Relaxed structures from a DFT study of interstitial O near the interface of orthorhombic Hf0.5Zr0.5O2(100) on amorphous SiO2

They can include metastable forms and reference structures, such as a clean host or a free molecule. Learned potentials proposed many of the starting structures, and made any amorphous part.

A periodic cell (Hf25O175Si37Zr25, charge +1, net moment 1 μB), relaxed in r2SCAN:
262
Lattice="11.3069 0 0 0.0483 11.343 0 0 0 25.8547" pbc="T T T"
O 11.177 10.286 0.02
O 6.731 1.075 0.146
O 2.868 6.015 0.151
O 4.938 7.664 0.217
O 7.259 8.847 0.247
O 9.305 1.89 0.283
O 0.335 6.781 0.302
O 4.875 4.12 0.392
O 2.438 10.924 0.357
Zr 2.424 1.845 0.94
Zr 9.113 4.124 0.926
Hf 1.087 4.974 0.92
Hf 3.549 9.303 1.033
Zr 11.293 8.613 1.163
Hf 5.913 2.781 1.342
Zr 4.642 5.848 1.273
Zr 6.832 10.702 1.255
Hf 10.467 0.616 1.422
Hf 8.232 7.403 1.38
O 8.799 10.741 1.732
O 4.257 1.597 1.768
O 10.917 3.693 1.814
O 6.594 6.202 1.842
O 1.857 8.45 1.87
O 0.938 1.095 2.45
O 7.691 3.327 2.417
O 2.032 3.418 2.433
O 5.324 10.092 2.393
O 9.916 7.931 2.539
O 8.898 5.614 2.568
O 4.161 7.927 2.645
O 6.491 1.027 2.734
O 3.22 5.593 2.658
O 11.043 10.237 2.674
O 0.708 6.128 2.926
O 5.293 4.025 2.999
O 7.489 8.673 2.96
O 3.013 10.732 3.017
O 9.789 1.623 3.102
Zr 4.601 0.515 3.602
Zr 0.266 2.861 3.599
Zr 7.059 5.122 3.629
Zr 2.424 7.333 3.597
Zr 9.27 9.704 3.699
Hf 5.651 8.597 3.941
Hf 7.953 1.822 4.002
Hf 3.433 4.083 4.004
Hf 10.309 6.306 3.99
Hf 1.26 10.891 3.965
O 3.495 1.992 4.449
O 10.331 4.247 4.503
O 5.818 6.536 4.458
O 1.252 8.799 4.495
O 8.1 11.109 4.519
O 0.512 1.288 5.018
O 9.579 8.097 5.042
O 5.07 10.343 5.018
O 7.3 3.565 5.054
O 2.757 5.822 5.121
O 1.679 3.565 5.224
O 8.467 5.841 5.204
O 6.184 1.304 5.328
O 3.944 8.091 5.257
O 10.715 10.387 5.262
O 4.689 4.258 5.712
O 0.185 6.525 5.712
O 6.968 8.819 5.665
O 2.477 11.086 5.713
O 9.17 2.027 5.754
Zr 0.082 8.632 6.249
Zr 2.312 1.809 6.269
Zr 9.109 4.097 6.275
Zr 4.581 6.352 6.264
Zr 6.858 10.896 6.271
Hf 10.369 0.639 6.583
Hf 5.868 2.886 6.648
Hf 1.374 5.144 6.642
Hf 8.133 7.438 6.568
Hf 3.658 9.685 6.595
O 6.437 6.249 7.102
O 1.926 8.578 7.145
O 4.146 1.747 7.183
O 10.958 3.983 7.154
O 8.685 10.843 7.173
O 0.821 1.134 7.579
O 9.894 7.971 7.64
O 5.404 10.244 7.643
O 7.634 3.443 7.72
O 3.153 5.663 7.701
O 8.79 5.702 7.827
O 11.046 10.22 7.818
O 2.004 3.395 7.927
O 4.28 7.989 7.865
O 6.543 1.165 7.984
O 0.759 6.283 8.344
O 7.521 8.578 8.325
O 9.773 1.752 8.43
O 5.248 3.966 8.416
O 3.07 10.832 8.383
Zr 4.752 0.654 8.948
Zr 0.169 2.908 8.919
Zr 6.953 5.24 8.893
Zr 2.512 7.445 8.878
Zr 9.223 9.756 8.875
Hf 1.215 10.819 9.105
Hf 10.209 6.44 9.165
Hf 7.942 1.951 9.344
Hf 3.432 4.064 9.322
Hf 5.71 8.715 9.272
O 5.695 6.616 9.686
O 1.246 8.804 9.691
O 10.295 4.37 9.8
O 3.546 1.993 10.007
O 8.304 11.296 10.003
O 0.687 1.216 10.073
O 9.613 8.181 10.239
O 5.185 10.475 10.226
O 2.73 5.834 10.272
O 7.308 3.73 10.412
O 8.408 6.01 10.394
O 10.734 10.412 10.365
O 6.196 1.477 10.64
O 1.579 3.569 10.6
O 3.895 8.202 10.562
O 7.018 8.971 10.943
O 4.668 4.305 11.044
O 11.299 6.554 11.016
O 9.157 2.228 11.157
O 2.384 10.908 11.233
Zr 2.139 1.581 11.446
Zr 4.477 6.395 11.448
Zr 9.053 4.319 11.494
Zr 0.11 8.683 11.456
Hf 9.937 0.41 11.674
Zr 6.727 10.98 11.668
Hf 1.236 5.285 11.835
Hf 8.238 7.587 11.837
Hf 5.97 3.09 12.084
O 6.396 6.397 12.167
O 1.795 8.188 12.321
Hf 3.348 9.427 12.335
O 10.876 4.015 12.497
O 0.243 1.486 12.577
O 8.433 11.106 12.624
O 3.02 5.798 12.874
O 9.883 8.204 12.896
O 8.797 5.848 13
O 10.962 10.346 12.95
O 5.033 10.529 13.057
O 6.111 1.322 13.159
O 1.883 3.267 13.213
O 7.499 3.839 13.232
O 4.625 7.771 13.197
O 3.479 1.381 13.26
Si 0.254 2.869 13.384
O 7.275 8.346 13.521
O 4.633 3.569 13.589
Si 6.122 7.265 13.584
O 0.78 5.842 13.785
Si 4.846 0.59 13.866
Si 10.329 9.3 14.037
Si 3.265 2.942 14.086
Si 7.846 5.183 14.164
O 2.695 9.877 14.184
Si 2.246 6.185 14.284
O 6.52 6.059 14.63
O 0.304 8.727 14.825
O 11.071 2.693 14.857
O 9.198 9.615 15.145
O 2.872 4.845 15.171
O 2.534 7.455 15.199
Si 1.865 8.953 15.203
O 4.825 0.732 15.485
O 2.882 2.357 15.539
O 8.719 4.994 15.501
O 0.36 0.291 15.964
Si 11.078 1.774 16.191
Si 4.13 1.882 16.462
O 2.665 4.894 16.488
O 9.531 7.361 16.454
O 9.52 1.611 16.577
O 5.081 3.193 16.604
Si 9.215 8.949 16.643
Si 9.432 5.775 16.749
O 1.784 9.561 16.715
O 10.83 5.014 17.055
Si 0.543 10.511 17.157
O 0.576 2.635 17.293
O 7.524 3.094 17.363
O 7.793 9.143 17.439
O 10.452 9.695 17.401
Si 6.072 3.601 17.819
O 3.683 1.426 17.944
Si 8.731 2.175 17.868
Si 11.125 3.809 18.118
O 8.663 5.577 18.139
O 6.125 5.176 18.212
O 0.792 0.025 18.496
O 8.134 0.918 18.668
O 9.782 3.087 18.711
Si 7.1 8.916 18.92
O 5.602 2.744 19.105
Si 7.38 5.821 19.058
O 5.485 9.048 19.19
O 0.723 4.321 19.324
O 7.366 7.392 19.346
Si 4.285 1.859 19.41
O 1.298 6.903 19.675
O 7.809 9.966 19.921
Si 8.471 0.066 19.994
O 0.595 9.385 20.042
Si 0.336 10.96 19.981
O 4.735 0.528 20.176
O 10.09 11.24 20.155
O 3.325 2.67 20.445
Si 1.189 5.439 20.363
O 3.108 8.721 20.419
O 7.52 5.061 20.47
Si 1.569 8.236 20.561
Si 4.713 8.779 20.616
O 2.652 5.119 20.939
O 1.046 0.451 21.118
O 7.974 0.916 21.247
O 5.105 4.399 21.215
O 5.217 7.422 21.348
Si 3.598 3.938 21.455
O 0.19 5.523 21.641
Si 6.607 4.623 21.729
O 5.095 9.913 21.714
Si 4.715 0.138 21.753
O 1.073 7.946 22.082
O 7.21 3.253 22.308
O 3.288 0.389 22.408
Si 7.248 1.656 22.445
Si 1.718 0.657 22.556
O 5.768 1.028 22.594
Si 0.454 6.623 22.809
O 6.52 5.771 22.872
Si 5.479 7.015 22.897
O 1.433 2.144 23.135
O 3.41 3.705 23.054
O 4.094 6.683 23.65
O 10.4 6.774 23.662
O 6.181 8.223 23.743
O 1.213 10.936 23.659
O 8.124 1.383 23.785
O 1.612 6.207 23.846
Si 2.532 2.862 24.126
Si 2.822 6.946 24.648
O 3.327 1.742 24.965
O 2.649 8.476 25.149
Si 10.188 6.449 25.249
Si 5.88 8.687 25.24
Si 1.13 11.113 25.245
Si 7.934 1.906 25.274
O 1.877 3.589 25.478
O 10.683 4.797 25.502
O 7.439 3.41 25.626
O 5.206 10.114 25.619
O 0.591 1.239 25.775
O 8.64 5.905 25.802
O 9.681 7.996 25.838

A periodic cell (Hf25O175Si37Zr25, charge +1, net moment 1 μB), relaxed in r2SCAN:
262
Lattice="11.3069 0 0 0.0483 11.343 0 0 0 25.8547" pbc="T T T"
O 11.191 10.269 0.021
O 6.734 1.062 0.15
O 2.869 5.998 0.157
O 4.936 7.644 0.211
O 7.259 8.821 0.246
O 9.306 1.878 0.28
O 0.336 6.765 0.311
O 4.865 4.095 0.411
O 2.455 10.912 0.353
Zr 2.437 1.839 0.923
Zr 9.117 4.112 0.939
Hf 1.089 4.958 0.921
Hf 3.554 9.281 1.031
Zr 11.302 8.6 1.167
Zr 4.647 5.834 1.276
Zr 6.839 10.684 1.252
Hf 10.475 0.604 1.421
Hf 5.92 2.766 1.36
Hf 8.237 7.39 1.392
O 8.804 10.724 1.731
O 4.261 1.575 1.767
O 10.924 3.675 1.819
O 6.596 6.186 1.857
O 1.868 8.433 1.877
O 0.952 1.083 2.448
O 7.703 3.311 2.433
O 2.044 3.406 2.435
O 5.341 10.076 2.402
O 9.927 7.918 2.549
O 8.905 5.603 2.583
O 6.497 1.015 2.74
O 3.238 5.58 2.672
O 4.177 7.912 2.65
O 11.053 10.227 2.672
O 0.719 6.113 2.937
O 5.307 4.004 3.018
O 7.5 8.653 2.973
O 3.027 10.711 3.021
O 9.8 1.605 3.106
Zr 4.611 0.495 3.604
Zr 0.28 2.844 3.601
Zr 7.072 5.105 3.645
Zr 2.436 7.32 3.605
Zr 9.282 9.691 3.705
Hf 7.962 1.806 4.012
Hf 3.446 4.069 4.015
Hf 10.322 6.295 4.003
Hf 5.664 8.581 3.953
Hf 1.273 10.876 3.963
O 3.515 1.974 4.46
O 10.345 4.234 4.51
O 5.842 6.521 4.49
O 1.256 8.786 4.493
O 8.102 11.09 4.524
O 0.532 1.271 5.022
O 5.087 10.33 5.038
O 7.312 3.55 5.066
O 2.772 5.807 5.132
O 9.589 8.086 5.056
O 1.698 3.544 5.236
O 8.477 5.826 5.231
O 6.195 1.293 5.344
O 3.958 8.078 5.259
O 10.726 10.378 5.254
O 4.701 4.243 5.728
O 0.2 6.512 5.72
O 6.974 8.801 5.688
O 2.502 11.066 5.715
O 9.184 2.011 5.755
Zr 0.096 8.625 6.25
Zr 2.335 1.786 6.275
Zr 9.13 4.077 6.286
Zr 4.591 6.342 6.276
Zr 6.871 10.882 6.285
Hf 10.39 0.627 6.584
Hf 1.384 5.125 6.65
Hf 8.141 7.423 6.596
Hf 3.689 9.671 6.611
Hf 5.878 2.875 6.665
O 1.968 8.548 7.117
O 4.156 1.741 7.221
O 10.976 3.957 7.158
O 6.434 6.244 7.18
O 8.698 10.838 7.171
O 0.843 1.125 7.586
O 9.911 7.951 7.644
O 7.642 3.432 7.726
O 3.164 5.646 7.713
O 5.433 10.228 7.698
O 11.059 10.21 7.797
O 8.814 5.679 7.853
O 4.347 7.941 7.868
O 6.543 1.15 7.987
O 2.022 3.382 7.955
O 0.772 6.245 8.349
O 9.79 1.742 8.423
O 5.257 3.981 8.448
O 7.538 8.554 8.356
O 3.092 10.814 8.378
Zr 0.196 2.886 8.941
Zr 6.987 5.222 8.918
Zr 2.523 7.444 8.851
Zr 9.248 9.743 8.868
Zr 4.766 0.624 8.973
Hf 1.23 10.834 9.113
Hf 10.244 6.44 9.181
Hf 7.958 1.913 9.33
Hf 3.436 4.031 9.348
Hf 5.721 8.699 9.339
O 1.197 8.762 9.609
O 10.331 4.362 9.825
O 3.585 1.986 10.046
O 5.872 6.632 9.984
O 8.298 11.262 9.983
O 0.685 1.231 10.087
O 9.665 8.185 10.241
O 2.732 5.827 10.286
O 5.127 10.438 10.335
O 10.741 10.406 10.341
O 7.32 3.691 10.391
O 8.438 6.008 10.407
O 3.869 8.19 10.44
O 6.209 1.434 10.624
O 1.623 3.548 10.658
O 0.032 6.558 11.04
O 7.057 8.947 10.989
O 9.177 2.188 11.133
O 4.72 4.365 11.08
O 2.209 10.821 11.082
Zr 4.365 6.403 11.438
Zr 0.234 8.702 11.444
Zr 2.179 1.539 11.523
Zr 9.057 4.253 11.458
Hf 9.997 0.393 11.664
Zr 6.781 10.959 11.703
Hf 8.366 7.622 11.828
Hf 1.217 5.253 11.886
Hf 5.871 2.977 12.074
O 1.939 8.253 12.245
Hf 3.426 9.605 12.259
O 10.839 3.991 12.549
O 0.255 1.471 12.584
O 8.504 11.058 12.621
O 3.501 0.75 12.905
O 3.011 5.788 12.883
O 8.611 5.821 12.88
O 4.744 7.816 12.901
O 9.971 8.174 12.903
O 11.032 10.329 12.935
O 6.093 1.227 13.139
O 7.412 3.751 13.165
O 5.296 10.305 13.176
O 1.857 3.218 13.295
Si 0.238 2.836 13.427
O 4.45 3.272 13.519
O 7.333 8.152 13.498
Si 4.833 0.426 13.812
O 0.792 5.829 13.811
Si 7.618 5.165 13.995
O 6.156 5.919 13.966
Si 5.945 7.569 13.966
Si 10.414 9.29 14.035
O 2.811 9.807 14.156
Si 3.13 3.428 14.403
Si 2.272 6.067 14.37
O 0.392 8.711 14.801
O 10.953 2.605 14.859
O 9.272 9.616 15.131
O 2.881 4.809 15.197
O 2.589 7.397 15.194
Si 1.964 8.903 15.174
O 4.772 0.628 15.423
O 8.34 5.173 15.423
O 2.825 2.252 15.473
O 5.401 8.099 15.476
O 0.379 0.263 15.987
Si 11.018 1.71 16.211
Si 4.082 1.774 16.377
O 9.503 7.36 16.414
O 6.206 7.486 16.363
O 5.001 3.125 16.507
O 9.473 1.479 16.627
Si 9.255 5.785 16.646
Si 9.265 8.956 16.639
O 1.879 9.545 16.674
O 10.601 4.9 16.847
Si 0.63 10.462 17.149
O 7.453 3.05 17.24
O 0.478 2.628 17.299
O 10.55 9.624 17.384
O 7.872 9.221 17.461
Si 6.001 3.564 17.71
Si 8.624 2.132 17.841
O 3.671 1.337 17.881
Si 10.961 3.823 18.033
O 6.044 5.141 18.101
O 8.566 5.58 18.073
O 0.956 11.276 18.509
O 7.954 0.947 18.695
O 9.65 3.084 18.67
Si 7.076 8.934 18.888
O 5.541 2.738 19.017
Si 7.267 5.816 18.972
O 0.524 4.465 19.202
O 5.463 9.107 19.183
Si 4.254 1.817 19.34
O 7.269 7.386 19.262
O 1.263 6.953 19.672
O 7.8 9.943 19.932
O 10.059 11.315 19.936
Si 8.423 0.065 19.965
Si 0.303 10.964 19.959
O 4.75 0.528 20.149
O 0.494 9.391 20.156
Si 1.099 5.469 20.301
O 3.27 2.622 20.361
O 7.412 5.058 20.382
O 3.065 8.778 20.39
Si 1.539 8.264 20.586
Si 4.676 8.815 20.594
O 2.556 5.045 20.821
O 0.934 0.473 21.134
O 5.024 4.372 21.158
O 8.01 0.86 21.287
O 5.159 7.446 21.325
Si 3.517 3.894 21.374
O 0.153 5.54 21.621
Si 4.685 0.157 21.729
Si 6.53 4.604 21.654
O 5.044 9.927 21.721
O 1.117 7.92 22.118
O 7.171 3.242 22.216
O 3.242 0.439 22.338
Si 7.232 1.652 22.422
Si 1.669 0.66 22.543
O 5.75 1.029 22.575
O 6.461 5.75 22.802
Si 0.454 6.603 22.814
Si 5.442 7.012 22.864
O 3.332 3.682 22.98
O 1.367 2.131 23.151
O 4.068 6.675 23.636
O 10.402 6.764 23.672
O 6.168 8.194 23.731
O 1.229 10.916 23.656
O 8.098 1.428 23.777
O 1.598 6.161 23.859
Si 2.495 2.855 24.101
Si 2.807 6.923 24.649
O 3.312 1.742 24.933
O 2.634 8.453 25.155
Si 5.882 8.662 25.232
Si 1.144 11.096 25.242
Si 7.928 1.907 25.279
Si 10.189 6.437 25.258
O 1.87 3.582 25.468
O 10.681 4.784 25.51
O 5.212 10.09 25.617
O 7.432 3.406 25.652
O 0.6 1.221 25.776
O 8.642 5.893 25.814
O 9.685 7.984 25.849

A periodic cell (Hf25O175Si37Zr25, charge +2), relaxed in r2SCAN:
262
Lattice="11.3069 0 0 0.0483 11.343 0 0 0 25.8547" pbc="T T T"
O 9.698 7.978 0.005
O 11.185 10.269 0.045
O 2.87 5.992 0.122
O 6.721 1.075 0.153
O 4.937 7.66 0.249
O 9.297 1.886 0.28
O 0.351 6.779 0.314
O 7.265 8.84 0.256
O 2.456 10.929 0.34
O 4.877 4.143 0.385
Zr 2.393 1.841 0.987
Zr 9.1 4.111 0.951
Hf 1.088 4.978 0.989
Hf 3.591 9.353 1.126
Zr 11.304 8.608 1.2
Hf 5.901 2.783 1.341
Zr 4.649 5.854 1.307
Zr 6.835 10.704 1.259
Hf 10.452 0.612 1.431
Hf 8.227 7.397 1.403
O 8.793 10.739 1.734
O 4.239 1.605 1.776
O 10.912 3.683 1.824
O 6.597 6.199 1.853
O 1.882 8.45 1.859
O 7.672 3.324 2.422
O 2.013 3.407 2.446
O 5.321 10.086 2.4
O 0.929 1.087 2.459
O 3.159 5.587 2.626
O 8.89 5.61 2.585
O 9.909 7.93 2.557
O 6.471 1.031 2.733
O 4.164 7.913 2.682
O 11.035 10.235 2.683
O 0.684 6.135 2.925
O 5.271 4.061 2.982
O 7.485 8.665 2.974
O 3.01 10.715 2.985
O 9.777 1.621 3.103
Zr 4.605 0.52 3.627
Zr 0.241 2.857 3.632
Zr 2.421 7.33 3.635
Zr 7.057 5.122 3.655
Zr 9.265 9.702 3.724
Hf 7.939 1.819 4.015
Hf 3.421 4.089 4.011
Hf 10.292 6.312 4.021
Hf 5.659 8.589 3.977
Hf 1.254 10.888 3.979
O 3.487 1.998 4.44
O 10.318 4.249 4.508
O 5.822 6.534 4.475
O 1.244 8.801 4.485
O 8.078 11.106 4.516
O 0.504 1.285 5.027
O 5.062 10.342 5.028
O 7.286 3.563 5.057
O 2.755 5.82 5.115
O 9.563 8.101 5.063
O 1.671 3.566 5.229
O 8.463 5.84 5.235
O 6.164 1.305 5.321
O 3.943 8.085 5.279
O 10.716 10.388 5.26
O 9.159 2.025 5.747
O 4.678 4.26 5.709
O 0.189 6.535 5.71
O 6.954 8.816 5.693
O 2.487 11.09 5.695
Zr 2.306 1.814 6.283
Zr 9.101 4.089 6.303
Zr 4.573 6.351 6.297
Zr 0.068 8.64 6.274
Zr 6.843 10.903 6.293
Hf 10.357 0.639 6.601
Hf 8.114 7.436 6.61
Hf 3.652 9.688 6.62
Hf 5.854 2.891 6.659
Hf 1.363 5.149 6.661
O 10.947 3.988 7.149
O 6.425 6.245 7.134
O 1.929 8.568 7.124
O 4.135 1.755 7.181
O 8.672 10.838 7.16
O 0.82 1.141 7.59
O 7.623 3.442 7.725
O 3.14 5.674 7.704
O 9.883 7.967 7.652
O 5.399 10.248 7.674
O 11.025 10.229 7.813
O 1.992 3.406 7.934
O 8.779 5.701 7.867
O 4.288 7.988 7.893
O 6.52 1.173 7.968
O 0.743 6.282 8.347
O 9.757 1.756 8.407
O 5.242 3.982 8.417
O 7.499 8.576 8.37
O 3.055 10.836 8.367
Zr 0.168 2.912 8.938
Zr 6.956 5.221 8.922
Zr 2.494 7.468 8.898
Zr 9.207 9.756 8.885
Zr 4.742 0.655 8.96
Hf 1.198 10.87 9.123
Hf 10.209 6.455 9.196
Hf 7.928 1.923 9.345
Hf 3.426 4.059 9.342
Hf 5.679 8.729 9.329
O 1.175 8.8 9.631
O 10.316 4.389 9.807
O 5.754 6.635 9.768
O 8.212 11.255 9.949
O 3.526 1.992 9.977
O 0.614 1.267 10.106
O 2.737 5.844 10.272
O 9.57 8.176 10.259
O 5.143 10.492 10.285
O 7.315 3.711 10.423
O 8.396 5.989 10.448
O 10.687 10.427 10.355
O 3.875 8.235 10.545
O 6.181 1.493 10.641
O 1.608 3.581 10.625
O 0.028 6.58 11.027
O 9.19 2.202 11.106
O 4.675 4.309 11.052
O 6.956 8.911 11.082
O 2.179 10.912 11.056
Zr 4.47 6.419 11.423
Zr 0.115 8.716 11.441
Zr 2.17 1.609 11.49
Zr 9.081 4.267 11.482
Hf 10.018 0.439 11.697
Zr 6.739 10.989 11.701
Hf 1.255 5.299 11.856
Hf 8.231 7.54 11.882
Hf 5.955 3.066 12.118
O 1.819 8.379 12.288
Hf 3.279 9.751 12.347
O 6.27 6.294 12.424
O 10.909 3.998 12.503
O 0.29 1.492 12.626
O 8.472 11.135 12.597
O 3.449 0.788 12.929
O 3.033 5.909 12.878
O 9.887 8.2 12.886
O 8.823 5.756 13.005
O 4.418 7.975 12.993
O 10.973 10.345 12.957
O 6.06 1.276 13.135
O 5.23 10.359 13.151
O 1.939 3.275 13.252
O 7.615 3.675 13.257
Si 0.317 2.887 13.422
O 4.538 3.38 13.561
O 7.435 8.107 13.726
Si 4.807 0.48 13.817
O 0.803 5.843 13.792
Si 6.364 6.967 13.919
Si 10.331 9.293 14.034
Si 8.082 4.944 14.225
O 2.694 9.881 14.249
O 4.88 7.697 14.266
Si 3.185 3.496 14.398
Si 2.268 6.123 14.369
O 0.301 8.727 14.827
O 11.107 2.715 14.884
O 6.782 5.738 14.868
O 9.202 9.614 15.137
O 2.917 4.879 15.179
Si 1.852 8.937 15.244
O 2.483 7.436 15.255
O 4.756 0.658 15.431
O 2.867 2.329 15.47
O 9.074 4.826 15.478
O 0.365 0.288 15.973
Si 11.101 1.778 16.205
Si 4.093 1.814 16.397
O 9.554 7.332 16.417
O 9.542 1.617 16.577
O 5.059 3.125 16.553
Si 9.215 8.921 16.624
Si 9.546 5.749 16.756
O 1.756 9.549 16.753
O 10.953 5.098 17.219
Si 0.516 10.509 17.169
O 0.597 2.636 17.314
O 7.508 3.041 17.345
O 7.781 9.097 17.4
O 10.43 9.681 17.402
Si 6.044 3.541 17.775
O 3.643 1.39 17.898
Si 8.745 2.167 17.866
O 8.617 5.533 18.038
Si 11.168 3.793 18.176
O 6.09 5.117 18.171
O 0.736 0.039 18.506
O 8.193 0.899 18.681
O 9.782 3.104 18.704
Si 7.097 8.879 18.885
Si 7.356 5.775 18.986
O 5.567 2.69 19.064
O 5.488 9.037 19.18
O 7.34 7.345 19.286
Si 4.235 1.828 19.368
O 0.769 4.221 19.415
O 1.3 6.859 19.673
O 7.827 9.919 19.881
Si 8.484 0.019 19.998
O 0.628 9.358 19.995
Si 0.334 10.929 19.992
O 4.652 0.499 20.16
O 10.093 11.177 20.239
O 3.302 2.666 20.417
O 7.515 5.029 20.408
Si 1.209 5.405 20.387
O 3.122 8.681 20.423
Si 1.58 8.205 20.538
Si 4.726 8.772 20.607
O 2.681 5.131 20.969
O 1.071 0.407 21.125
O 7.947 0.85 21.249
O 5.121 4.345 21.218
O 5.248 7.423 21.346
Si 3.605 3.915 21.44
Si 4.699 0.135 21.74
Si 6.632 4.598 21.689
O 0.195 5.504 21.653
O 5.099 9.912 21.708
O 1.062 7.943 22.063
O 7.26 3.239 22.271
Si 7.244 1.643 22.424
O 3.294 0.373 22.459
Si 1.719 0.618 22.568
O 5.745 1.058 22.558
O 6.55 5.752 22.835
Si 0.452 6.623 22.796
Si 5.516 6.998 22.883
O 3.39 3.683 23.043
O 1.426 2.097 23.175
O 4.122 6.664 23.639
O 10.408 6.771 23.669
O 1.208 10.898 23.672
O 8.097 1.372 23.784
O 1.62 6.207 23.823
O 6.191 8.197 23.764
Si 2.518 2.861 24.126
Si 2.842 6.917 24.612
O 3.361 1.789 25.001
Si 10.199 6.439 25.248
O 2.658 8.431 25.178
Si 7.923 1.905 25.269
Si 5.879 8.669 25.256
Si 1.125 11.099 25.253
O 1.859 3.587 25.488
O 10.698 4.799 25.531
O 7.431 3.408 25.635
O 5.203 10.099 25.636
O 0.592 1.228 25.782
O 8.655 5.895 25.814
